amorphous In-Zn oxide (In:Zn = 1:3), 12 non-hydroxyl O atoms (those within 4 Å of the defect) at interstitial H (charge +1; as a hydroxyl; nearest metals Zn at 2.3 Å, Zn at 2.4 Å, In at 2.6 Å, In at 2.8 Å and In at 2.9 Å) by r²SCAN (remark: not checked against measurements; a learned potential made the glass; without the cell's charged background, about 0.2 eV higher per unit of positive charge) → site-averaged initial-state O 1s CLBE shift relative to the same sites without the defect 0.21 eV
a-Ga-Zn-O (cation ratio Ga:Zn = 1:5), 12 O atoms (those within 4 Å of the defect) at an O vacancy holding one H (charge +1; as H on metal; the missing O was bonded to 4 Zn; nearest metals Zn at 1.9 Å, Zn at 2.0 Å, Zn at 2.0 Å, Zn at 2.4 Å and Zn at 3.1 Å) by r²SCAN (remark: not checked against measurements; a learned potential made the glass; without the cell's charged background, about 0.2 eV higher per unit of positive charge) → site-averaged initial-state O 1s CLBE shift relative to the same sites without the defect -0.02 eV
a-InGaZnO (In:Ga:Zn = 2:1:2), 8 non-hydroxyl O atoms (those within 4 Å of the defect) at interstitial H (charge -1; as a hydroxyl; nearest metals Ga at 2.3 Å, Zn at 2.4 Å, In at 2.9 Å, Zn at 3.1 Å and In at 3.3 Å) by r²SCAN (remark: not checked against measurements; a learned potential made the glass; the structure isn't a minimum in HSE06; metals trap two of the electrons, and in HSE06 such forms are almost never as stable as charge +1; includes a lasting rearrangement of the glass; without the cell's charged background, about 0.2 eV higher per unit of positive charge) → site-averaged initial-state O 1s CLBE shift relative to the same sites without the defect 0.06 eV
a-In-Zn-O (cation ratio In:Zn = 1:5), 9 O atoms (those within 4 Å of the defect) at an O vacancy (charge 0; the missing O was bonded to 1 In and 3 Zn; nearest metals Zn at 1.3 Å, Zn at 1.5 Å, Zn at 2.1 Å, In at 2.6 Å and In at 3.4 Å) by r²SCAN (remark: not checked against measurements; a learned potential made the glass; includes a lasting rearrangement of the glass) → site-averaged initial-state O 1s CLBE shift relative to the same sites without the defect 0.11 eV
a-InGaZnO (In:Ga:Zn = 5:1:3), 12 non-hydroxyl O atoms (those within 4 Å of the defect) at interstitial H (charge -1; as a hydroxyl; nearest metals In at 2.3 Å, Zn at 2.5 Å, In at 2.5 Å, In at 2.7 Å and Zn at 3.0 Å) by r²SCAN (remark: not checked against measurements; a learned potential made the glass; metals trap two of the electrons, and in HSE06 such forms are almost never as stable as charge +1; includes a lasting rearrangement of the glass; without the cell's charged background, about 0.2 eV higher per unit of positive charge) → site-averaged initial-state O 1s CLBE shift relative to the same sites without the defect -0.05 eV
a-In-Ga-O (cation ratio In:Ga = 1:2), 13 non-hydroxyl O atoms (those within 4 Å of the defect) at interstitial H (charge +1; as a hydroxyl; nearest metals Ga at 2.4 Å, Ga at 2.5 Å, In at 2.6 Å, Ga at 2.9 Å and In at 3.3 Å) by r²SCAN (remark: not checked against measurements; a learned potential made the glass; includes a lasting rearrangement of the glass; without the cell's charged background, about 0.2 eV higher per unit of positive charge) → site-averaged initial-state O 1s CLBE shift relative to the same sites without the defect -0.12 eV
a-InGaZnO (In:Ga:Zn = 3:1:1), 98 O atoms, defect-free, melt-quenched sample 5 by r²SCAN (remark: not checked against measurements; a learned potential made the glass) → mean initial-state 1s binding energy of the 11 O atoms bound to 3 In and 1 Ga minus that of all O atoms 0.14 eV, mean initial-state 1s binding energy of the 15 O atoms bound to 3 In and 1 Zn minus that of all O atoms 0.06 eV, initial-state O 1s core-level shift (CLS) from the mean binding energy of all O sites, averaged over the 5 with 4 In nearest neighbours 0.13 eV, mean initial-state 1s binding energy of the 4 O atoms bound to 1 In and 2 Ga minus that of all O atoms -0.20 eV, mean O 1s core-level binding-energy shift for the 3 sites with 1 In, 1 Ga and 1 Zn nearest neighbors (initial state, relative to the mean of all O sites) -0.16 eV, mean O 1s core-level binding-energy shift for the 4 sites with 1 In, 1 Ga and 2 Zn nearest neighbors (initial state, relative to the mean of all O sites) 0.31 eV
a-InGaZnO (In:Ga:Zn = 1:4:1), 13 O atoms (those within 4 Å of the defect) at interstitial H (charge -1; as H on metal; nearest metals Zn at 1.6 Å, Ga at 1.8 Å, Ga at 2.4 Å, Ga at 2.8 Å and Ga at 2.9 Å) by r²SCAN (remark: not checked against measurements; a learned potential made the glass; usually not the lowest form at this charge; includes a lasting rearrangement of the glass; without the cell's charged background, about 0.2 eV higher per unit of positive charge) → site-averaged initial-state O 1s CLBE shift relative to the same sites without the defect -0.13 eV
amorphous In2O3, 12 O atoms (those within 4 Å of the defect) at interstitial H (charge -1; as H on metal; nearest metals In at 1.8 Å, In at 2.0 Å, In at 3.1 Å, In at 3.2 Å and In at 3.2 Å) by r²SCAN (remark: not checked against measurements; a learned potential made the glass; usually not the lowest form at this charge; without the cell's charged background, about 0.2 eV higher per unit of positive charge) → site-averaged initial-state O 1s CLBE shift relative to the same sites without the defect -0.18 eV